Compound & Symmetry & Case & Functional & Remark & Surface energy σ [J/m2] \\
\hline
Mg2Sc2Ag3 & R-3m & (10-11) surface, 8.1 Å film & rMS-RPBEl & doubtful: it includes the strain energy of another functional's geometry & 1.07 \\
BiTeS & #12 & (1 1 0)-oriented surface, 8.2 Å slab & optPBE-vdW & - & 0.36 \\
CaZnSn & #62 & (0 0 1)-oriented surface, 11.9 Å slab & HSEsol & doubtful: it includes the strain energy of another functional's geometry & 0.94 \\
YTiGe & #139 & (1 0 0)-oriented surface, 8.0 Å slab & DFT-PBEsol & - & 1.69 \\
Ta2Nb & #164 & (10-10)-oriented surface, 16.1 Å slab & WC & doubtful: it includes the strain energy of another functional's geometry & 2.91 \\
MoPt2-type WPt2 & - & (0 1 0)-oriented surface, 7.9 Å slab & r²SCAN+SOC & - & 3.11 \\
MgCd2Te3 & #36 & (1 1 0)-oriented surface, 4.5 Å slab & hybrid DFT (HSE06) & - & 0.21 \\
ScZrS & #129 & (1 0 0)-oriented surface, 7.2 Å slab & SG4 & doubtful: it includes the strain energy of another functional's geometry & 1.53 \\
Mg2RuGa & #194 & (10-10)-oriented surface, 14.9 Å slab & PET-OMAD-S (machine-learned potential) & - & 1.55 \\
LaAuS2 & #12 & (0 1 0)-oriented surface, 11.5 Å slab & PBEsol+D3(BJ) & doubtful: it includes the strain energy of another functional's geometry & 0.83 \\
Mg7In2 & #162 & (11-20)-oriented surface, 5.5 Å slab & DFT (r2SCAN) & doubtful: the cells may differ in a second way, such as a distortion that only some of them made, so their differences needn't come from the stated change & 0.63 \\
IrRh2Pt & P4/mmm & (110) surface, 7.6 Å film & r²SCAN+SOC & - & 2.67 \\
CoSn4 & P4/nbm & (100) surface, 9.3 Å film & SevenNet-0 (machine-learned potential) & - & 0.56 \\
Sc2InN & #63 & (0 0 1)-oriented surface, 6.7 Å slab & DFT-PBEsol & - & 1.15 \\
Ba2ZnIn & #225 & (1 1 0)-oriented surface, 5.8 Å slab & hybrid DFT (HSE06) & doubtful: it includes the strain energy of another functional's geometry & 0.44 \\
Ag8Cu & P-1 & (001) surface, 18.3 Å film & hybrid DFT (HSE06) & doubtful: it includes the strain energy of another functional's geometry & 0.94 \\